Crystal  Space group  Case  Method  Remark  Result
(2×2)-O/Ru(0001) (0.25 ML, hcp hollow)  -  N atom (bonded to 2 H and N; donating an H bond to O) of intact adsorbed N2H4, surface coverage 0.99 nm⁻²  r2SCAN ΔSCF on r2SCAN+rVV10 geometries  -  N 1s binding energy (referenced to the Fermi level, calibrated to one measured line) 399.39 eV
sapphire (aluminum(III) oxide)  -  Hf-on-Al substitution (Hf_Al), ground-state structure at each charge state q  r²SCAN  not checked against measurements  P_min (q = +1, E_F at VBM), lowest principal value of the elastic dipole tensor P_ij (P > 0 for expansion) 14.7 eV; median eigenvalue of P_ij for q = +1 and E_F = E_v (positive = lattice expansion) 14.7 eV; highest elastic dipole principal value for the defect with charge +1, Fermi level at the top of the valence band (expansion positive) 19.3 eV
the gas-phase addition MoO2Br2 + CH3OH → MoO(CH3O)(OH)Br2  -  -  r2SCAN-D4//ωB97X-D3(BJ)  not checked against measurements  Δ‡H at 298 K (singlet PES, referenced to separated reactants) 46.9 kJ mol⁻¹
NH3 adsorbed on Mo(110) precovered with 10.7 O per nm²  -  1.12 nm² cell  rev-vdW-DF2  this method missed its lab check on clean surfaces; the layer has a lower arrangement that the search missed  energy of adsorption (negative = exothermic) -1.38 eV; ΔΔE_ads vs. clean surface (positive = weaker binding) -0.26 eV
pristine Cu(111)  -  ethanol adsorbed, surface cell area 0.88 nm²  rev-vdW-DF2//r2SCAN+rVV10  this method missed its lab check on desorption  E_ads of the molecule (negative = bound) -0.46 eV
InGaZnO4 in a low-density amorphous state at 4.75 g/cm³  -  Ga atom (bonded to 4 O; 3.04 Å from the defect) at interstitial H (charge -1; as a hydroxyl; nearest metals In at 2.6 Å, Zn at 2.7 Å, In at 2.7 Å, Ga at 3.0 Å and Ga at 3.1 Å)  HSE06 on r2SCAN geometries  such values missed their lab check; a learned potential made the glass; metals trap two of the electrons, and in HSE06 such forms are almost never as stable as charge +1; the sign means little, as η is near 1  ⁷¹Ga NMR quadrupolar coupling parameter C_Q 9.3 MHz
BP (boron monophosphide)  #216  Frank partial at the edge of a vacancy-type faulted loop, Burgers vector 1/3⟨111⟩, line along ⟨110⟩, fault plane (111), core structure: 5/7 ring, with every atom fourfold, dipole array with cores 13 Å apart  dielectric-dependent r2SCAN hybrid on r2SCAN geometries  the same calculation in HSE06 missed its lab check; the cell has little or no gap, so it may not be converged; an electronic state is unsure  highest occupied level relative to the bulk VBM, over both cores (bulk band gap 2.0 eV) 0.46 eV; lowest unoccupied level relative to the bulk VBM (over both cores, bulk band gap 2.0 eV) 0.97 eV
4H-carborundum  -  Ti interstitial defect (Ti_i), 4H polytype, charge +2, spin 1, about C3v symmetry, nucleus: C with 4 Si at 1.78 to 1.90 Å, 3.99 Å from the atom with the most spin, mean of 3 alike  r2SCAN on HSE06 geometries  -  Voronoi spin population of the atom 0.009 electrons
pristine W(110)  -  reaction HfCp(NMe2)3 → Hf(C5H5)(NMe2)2* + NMe2* (HfCp(NMe2)3 = (cyclopentadienyl)tris(dimethylamido)hafnium) at a full inhibitor layer of 2,2,6,6-tetramethyl-3,5-heptanedione (enol) (bound by Hthd → C11H19O2* + ½ H2; 1.3 per nm²), surface cell area 1.48 nm²  rev-vdW-DF2//r2SCAN+rVV10  not checked against measurements; from a constrained structure, not a true saddle; the inhibitors move aside, over an unknown barrier  energy of the transition state with respect to the separated reactants 2.78 eV; surface reaction barrier starting from the adsorbed state 3.38 eV; shift of the transition-state energy by the inhibitor, inhibited less uninhibited surface, each at its best site 5.16 eV
Ir(111)-(2×2)-O (θ = 1/4, fcc sites)  -  surface Ir atom (bonded to 9 Ir, and to N of the adsorbate; 1.2 Å below the adsorbate-free surface's top heavy atom) beside reacted pyridine (split into C5H4N (on Ir and O) and H (on Ir)), surface coverage 0.98 nm⁻²  r2SCAN on r2SCAN+rVV10 geometries  other products may be lower  ground-state partial charge on Ir from Bader analysis 0.17 e; Bader charge on Ir in the core-hole state, including the charge of the hole 0.00 e
Si (elemental silicon)  -  vanadium interstitial defect, charge +1, spin 2, about D2d symmetry, nucleus: Si with 4 Si at 2.35 to 2.42 Å and 1 V at 2.75 Å, 2.75 Å from the atom with the most spin, mean of 2 alike  HSE06  the ground state is unsure  Voronoi spin population of the atom 0.074 electrons; spin-up minus spin-down p occupation in the atom's PAW sphere 0.019 electrons; d-orbital spin population in the atom's PAW sphere 0.001 electrons
cleavage of the BCl2(AsH3)–Cl bond in gas-phase BCl3(AsH3)  -  -  B2GP-PLYP-D3(BJ)//ωB97X-D3(BJ)  not checked against measurements  BDE at 0 K 4.58 eV
the gas-phase reaction H2O + Si(NH2)(OSiH3)3 → NH3 + Si(OH)(OSiH3)3  -  second reactant: a molecular model of an amino group on oxide; surface modeled: silicon oxynitride  ωB97X-D3(BJ)  -  S(products) − S(reactants) at 298 K and 1 bar 2.7 J/(mol K); ΔZPE of reaction 2.7 kJ mol⁻¹
gas-phase dissociative ionization e⁻ + AlMe3(OMe2) → AlMe2(OMe2)⁺ + CH3 + 2 e⁻  -  -  ωB97M-V//ωB97X-D3(BJ)  not checked against measurements  thermochemical threshold at 0 K 8.33 eV
SiO2 (amorphous, 4.1 surface F per nm²)  -  C atom (in C2H4O; bonded to 3 H and C) of reacted MeCHO (inserted into a surface Si-O bond), surface coverage 0.69 nm⁻²  r2SCAN+rVV10  one small patch, and a learned potential made the glass; the surface is metastable, as it has a lower form; other products may be lower  C–H bond length 1.09 Å; C–C bond length 1.51 Å; height above the topmost non-hydrogen atom of the adsorbate-free surface 0.3 Å
beta-Si3N4  P63/m  interstitial Ge, in the lowest form on its migration path  PBEsol  not checked against measurements  relaxation volume of the defect with charge 0 4.5 Å3
hydroxylated monoclinic HfO2(-111), with 2.3 terminal OH and 2.3 bridging OH per nm²  -  band of the skeletal bend at Hf bonded to F and six O (mixed with the W-O stretch of O bonded to three Hf and W; the highest in wavenumber of 4 such; one mode per cell) at the reacting site after the step O-H* + WF6 → O-WF5* + HF, 1.3 nm² cell  r2SCAN+rVV10  the product may have lower forms  contrib. of named motion to band 44 %
clean Ta(110) surface with adsorbed ethanol  -  molecular adsorbate, areal density 0.81 nm⁻²  r2SCAN+rVV10  at best metastable, as a reacted form is lower in r2SCAN+rVV10  min. d(O–Ta), adsorbate O to surface Ta 2.36 Å; largest change in carbon-oxygen bond length on adsorption 0.059 Å; largest change in oxygen-hydrogen bond length on adsorption 0.019 Å
gas-phase dissociative attachment (e + CH2FCH2F → H + CH2FCHF⁻, anion made up of weakly associated fragments)  -  parent molecule: 1,2-difluoroethane  PBE0-D3(BJ)//ωB97X-D3(BJ)  not checked against measurements  thermochemical threshold at 0 K 2.12 eV
bare CoSi2(111) slab whose topmost trilayer is Si–Co–Si  -  F atom (bonded to Si of the surface) of reacted WF6 (split into F5W (on Co and Si) and F (on Si)), surface coverage 0.91 nm⁻²  RPBE ΔSCF on r2SCAN+rVV10 geometries  its lab check passed, but had no case like this; other products may be lower  F 1s binding energy (referenced to the Fermi level, calibrated to one measured line) 684.47 eV
unsupported (110) nanosheet comprising 3 cationic layers of orthorhombic Pbcn-ZrO2  -  indexed with a = 5.0 Å, b = 5.6 Å, c = 5.2 Å, no adsorbates  LDA on r2SCAN+rVV10 geometries  not checked against measurements; the Pbcn crystal isn't quite a minimum; it may have no barrier to the lower form; only metastable  surface formation energy (mean of both faces) 1.47 J m-2; total energy relative to the bulk m-phase (P21/c) 796.8 meV per cation; abs(E_vac(top face) − E_vac(bottom face)) 0.01 eV
isolated Sn atom on a suspended pristine InSe monolayer  -  transition state for permeation through the layer  r2SCAN+rVV10  -  deformation energy of the sheet 4.17 eV
gaseous Hf(NMe2)(OEt)  -  name: (dimethylamido)(ethoxo)hafnium  ωB97X-D3(BJ)  -  zero point energy (ZPE) 4.145 eV
the reactant complex of the gas-phase silylation ScCl3 + Si2H6 → Sc(SiH3)Cl2 + SiH3Cl  -  singlet  ωB97X-D3(BJ)  -  Si-Cl bond distance (bond that forms during the reaction) 3.51 Å; bond order (Mayer) of the Si–Cl bond formed on going from reactants to products 0.03
gas-phase dissociative ionization e⁻ + SiMeI → SiMe + I⁺ + 2 e⁻  -  -  r2SCAN-D4//ωB97X-D3(BJ)  not checked against measurements  thermochemical threshold at 0 K 13.46 eV
Al(N(CH3)2)Cl2 adsorbed on Al-terminated RuAl(100)  -  -  r2SCAN+rVV10//rev-vdW-DF2  the same calculation in rev-vdW-DF2 missed its lab check on binding energies  adsorption free energy in the harmonic approximation at 200 °C and 10 Pa -1.58 eV; adsorption free energy in the harmonic approximation at 300 °C and 10 Pa -1.29 eV; adsorption free energy in the harmonic approximation at 400 °C and 10 Pa -0.99 eV
gas-phase reaction In(nPr)3 → In(nPr)2 + nPr  -  -  a collision-limit estimate on ωB97M-V//PBE0-D3(BJ)  not checked against measurements  log10 of an upper bound on the high-pressure rate constant in s⁻¹ at 200 °C -7.0; log10 of an upper bound on the high-pressure rate constant in s⁻¹ at 300 °C -2.1; log10 of an upper bound on the high-pressure rate constant in s⁻¹ at 400 °C 1.4
amorphous-phase In2O3  -  O atom (bonded to 3 In; 3.03 Å from the defect) at interstitial H (charge +1; as a hydroxyl; nearest metals In at 2.6 Å, In at 2.6 Å, In at 2.9 Å, In at 3.0 Å and In at 3.2 Å)  r²SCAN  such values missed their lab check; a learned potential made the glass  ¹⁷O NMR quadrupolar coupling parameter C_Q 3.64 MHz; quadrupolar asymmetry 0.26
monoclinic ZrO2 (P21/c) alloyed with La and Ta at 6.25% and 6.25% of the metal sites, respectively  -  relaxed lattice parameters and positions (zero stress), one Zr28La2Ta2O64 SQS, no configurational averaging  r2SCAN+rVV10  not checked against measurements  ΔE vs. Pca2_1 -16.2 meV per formula unit
polar orthorhombic (Pca21) HfO2 with Sc on 12.5% of the cation sites and compensating vacancies on 3.12% of the O sites  -  (111) film at -2% biaxial strain, one quasi-random Hf28Sc4O62 cell  r2SCAN+rVV10  -  ρ 9.861 g cm⁻³; effective IR-active phonon frequency 307 1/cm
electron attachment to an isolated C5F10O molecule with dissociation into neutral (CF3)2CFCO and the CF3⁻ anion  -  parent molecule: perfluoro(3-methyl-2-butanone)  ωB97M-V//ωB97X-D3(BJ)  not checked against measurements  thermochemical threshold at 0 K 1.68 eV
gaseous SiH2(OH)2  -  name: dihydroxysilane  ωB97X-D3(BJ)  -  Si partial atomic charge (Hirshfeld) 0.45 e; q_Hirshfeld of each terminal H on the central Si -0.08 e; sum of the O and H Hirshfeld charges in each hydroxo ligand -0.15 e